At the r²SCAN+rVV10 on rev-vdW-DF2 geometries level, an ordered monolayer of the phosphonic acid C7H9O3P (R-PO(OH)2 → RPO3H* + ½ H2, R = benzyl) on bare Ir(111) (3.93 molecules per nm², 2 per cell) (remark: not checked against measurements) shows a WF of the uncoated surface of 5.64 eV.